According to r²SCAN, CoV2S4 [C2/m] has a nearest neighbours (V–S) of 2.34 Å and a nearest neighbours (Co–S) of 2.38 Å.

At the r²SCAN level, lithium scandium diphosphate [P2_1, #4] shows a nearest neighbours (P–O) of 1.50 Å, a nearest neighbours (Li–O) of 1.95 Å and a nearest neighbours (Sc–O) of 2.03 Å.

At the r²SCAN level, Cl1 Gd1 O4 W1 [C2/m, #12] shows a nearest neighbours (W–O) of 1.76 Å, a nearest neighbours (Gd–O) of 2.33 Å and a nearest neighbours (Gd–Cl) of 2.75 Å.

According to r2SCAN+U, Ba2Mn2O5 [Pbam] has a nearest neighbours (Mn–O) of 1.90 Å and a nearest neighbours (Ba–O) of 2.76 Å.

At the r²SCAN level, ZnInPS [R3m] shows a nearest neighbours (Zn–P) of 2.34 Å, a nearest neighbours (Zn–S) of 2.45 Å and a nearest neighbours (In–P) of 2.49 Å.

At the r2SCAN+rVV10 level, HgGeSe [P3m1] shows a nearest neighbours (Ge–Se) of 2.53 Å and a nearest neighbours (Hg–Ge) of 3.44 Å.

According to r²SCAN, Bi3 Nb1 O7 [P-1, #2] has a nearest neighbours (Nb–O) of 1.95 Å and a nearest neighbours (Bi–O) of 2.14 Å.

At the r²SCAN level, Ba1 O4 Sm2 [Pnma, #62] shows a nearest neighbours (Sm–O) of 2.30 Å and a nearest neighbours (Ba–O) of 2.75 Å.

At the r²SCAN level, Ag2 Ca1 F8 [P4/mcc, #124] shows a nearest neighbours (Ag–F) of 1.92 Å and a nearest neighbours (Ca–F) of 2.35 Å.

At the r²SCAN level, TiSnO4 [I41md] shows a nearest neighbours (Ti–O) of 1.95 Å and a nearest neighbours (Sn–O) of 2.03 Å.

At the r2SCAN+rVV10 level, Hf1 Te4 [P4/mcc, #124] shows a nearest neighbours (Te–Te) of 2.88 Å and a nearest neighbours (Hf–Te) of 2.98 Å.

According to r²SCAN, Ca4 O9 Ta2 [P-3c1, #165] has a nearest neighbours (Ta–O) of 1.91 Å and a nearest neighbours (Ca–O) of 2.26 Å.

According to r2SCAN+rVV10, Bi3InS6 [Cmc21] has a nearest neighbours (In–S) of 2.42 Å and a nearest neighbours (Bi–S) of 2.72 Å.

At the r²SCAN level, Al1 Cr1 La3 S7 [P2_1, #4] shows a nearest neighbours (Al–S) of 2.21 Å, a nearest neighbours (Cr–S) of 2.46 Å and a nearest neighbours (La–S) of 2.87 Å.

According to r²SCAN, Li4 N6 Si2 Sr3 [C2/m, #12] has a nearest neighbours (Si–N) of 1.73 Å, a nearest neighbours (Li–N) of 2.02 Å and a nearest neighbours (Sr–N) of 2.62 Å.

At the r²SCAN level, scandium monosilicate [I4_1/amd, #141] shows a nearest neighbours (Si–O) of 1.64 Å and a nearest neighbours (Sc–O) of 2.11 Å.

According to r²SCAN, Au1 Ge1 In1 S3 [Cmcm, #63] has a nearest neighbours (Au–S) of 2.34 Å, a nearest neighbours (Ge–S) of 2.51 Å and a nearest neighbours (In–S) of 2.61 Å.

According to r2SCAN+rVV10, Ba4 Cl2 N4 W1 [P2_1/m, #11] has a nearest neighbours (W–N) of 1.86 Å, a nearest neighbours (Ba–N) of 2.62 Å and a nearest neighbours (Ba–Cl) of 3.09 Å.

At the r²SCAN level, Pd5 Se8 [F-43m, #216] shows a nearest neighbours (Pd–Se) of 2.47 Å.

At the r²SCAN level, O4 Ru1 Ti1 [Cmmm, #65] shows a nearest neighbours (Ti–O) of 1.96 Å and a nearest neighbours (Ru–O) of 1.97 Å.

According to r²SCAN, Al6 Cr1 O16 Sr4 [I-4m2, #119] has a nearest neighbours (Cr–O) of 1.65 Å, a nearest neighbours (Al–O) of 1.73 Å and a nearest neighbours (Sr–O) of 2.60 Å.

At the r²SCAN level, Co1 Ni1 Si4 [P4/mmm, #123] shows a nearest neighbours (Co–Si) of 2.30 Å and a nearest neighbours (Ni–Si) of 2.32 Å.

At the r²SCAN level, LiCuO2 [C2/m] shows a nearest neighbours (Cu–O) of 1.83 Å and a nearest neighbours (Li–O) of 2.12 Å.

At the r2SCAN+rVV10 level, Cd1 Mg1 P4 Sn2 [I-4, #82] shows a nearest neighbours (Sn–P) of 2.51 Å, a nearest neighbours (Mg–P) of 2.53 Å and a nearest neighbours (Cd–P) of 2.57 Å.

At the r2SCAN+rVV10 level, BiAsTe3 [P21/m] shows a nearest neighbours (As–Te) of 2.75 Å and a nearest neighbours (Bi–Te) of 3.00 Å.

At the r²SCAN level, Ba1 Cl1 O3 V1 [Pnma, #62] shows a nearest neighbours (V–O) of 1.61 Å, a nearest neighbours (Ba–O) of 2.86 Å and a nearest neighbours (Ba–Cl) of 3.08 Å.

At the r²SCAN level, scheelite-type praseodymium orthoarsenate shows a nearest neighbours (As–O) of 1.70 Å and a nearest neighbours (Pr–O) of 2.47 Å.

At the r²SCAN level, BaLu2O4 [Fd-3m] shows a nearest neighbours (Lu–O) of 2.26 Å and a nearest neighbours (Ba–O) of 2.48 Å.

According to r²SCAN, yttrium oxytungstate [P2_12_12_1, #19] has a nearest neighbours (W–O) of 1.85 Å and a nearest neighbours (Y–O) of 2.23 Å.

According to r2SCAN+U, Ag1 Ba1 F6 Ni1 [C2, #5] has a nearest neighbours (Ni–F) of 1.96 Å, a nearest neighbours (Ag–F) of 2.12 Å and a nearest neighbours (Ba–F) of 2.56 Å.

According to r2SCAN+U, perovskite cerium scandate has a nearest neighbours (Sc–O) of 2.10 Å and a nearest neighbours (Ce–O) of 2.35 Å.

According to r²SCAN, Mg3MnN4 [Pmn21] has a nearest neighbours (Mn–N) of 1.71 Å and a nearest neighbours (Mg–N) of 2.03 Å.